First-principles data

Within GGA-PBEsol, a two-dimensional structure of 3R-NbS2 (R3m, no. 160) (number of layers: 1) (remark: doubtful: it includes the strain energy of another functional's geometry) is found to have a formation energy per atom of -1.12 eV/atom.

InAlO3 (Imma, no. 74) was studied in PBE+D4 (remark: doubtful: it includes the strain energy of another functional's geometry), where its formation energy per atom equals -2.33 eV/atom.

C40 WSi2 was studied in GGA-PBE, where its formation energy per atom equals -0.27 eV/atom. Measurements on WSi2 (C11 tetragonal, I4/mmm) find a formation enthalpy of -22 kcal/mol.

Within SCAN, NaLiV2O6 (C2/c, no. 15) (remark: doubtful: it includes the strain energy of another functional's geometry) is found to have a formation energy per atom of -2.59 eV/atom.

Within LDA, MoP4 (C2/c, no. 15) (remark: doubtful: it includes the strain energy of another functional's geometry) is found to have a formation energy per atom of -0.42 eV/atom.

SnF2 (P41212, no. 92) was studied in GGA-PBEsol, where its formation energy per atom equals -2.26 eV/atom. Experiment gives SnF2 (C2/c) a formation enthalpy of -648.5 kJ/mol (298.15 K).

ScInN2 (R-3m, no. 166) was studied in GGA-PBE, where its formation energy per atom equals -0.77 eV/atom.

Within GGA-PBE, Nb3SbO10 (Cm) (remark: doubtful: it includes the strain energy of another functional's geometry) is found to have a formation energy per atom of -2.28 eV/atom.

Within GGA-PBEsol, PtPdTe4 (P21/c) (remark: doubtful) is found to have a formation energy per atom of -0.27 eV/atom.

Li6CdBr8 (Fm-3m, no. 225) was studied in r2SCAN+D3(BJ) (remark: doubtful: it includes the strain energy of another functional's geometry), where its formation energy per atom equals -1.76 eV/atom.

Within r²SCAN, Al3GaTe3Se (Immm, no. 71) is found to have a formation energy per atom of -0.28 eV/atom.

Within MACE-MPA-0 (machine-learned potential), Ti4Pt4SiGe3 (P-43m, no. 215) is found to have a formation energy per atom of -0.89 eV/atom.

Within PET-OMat-S (machine-learned potential), WMoAl10 (P312, no. 149) is found to have a formation energy per atom of -0.19 eV/atom.

Sc3InAlN5 (I4mm, no. 107) was studied in RPBE (remark: doubtful: it includes the strain energy of another functional's geometry), where its formation energy per atom equals -1.21 eV/atom.

Y3In3AlGaN8 (Cm, no. 8) was studied in LDA, where its formation energy per atom equals -0.95 eV/atom.

Within LDA, Sr3Ca2O5 (C2/m) is found to have a formation energy per atom of -3.19 eV/atom.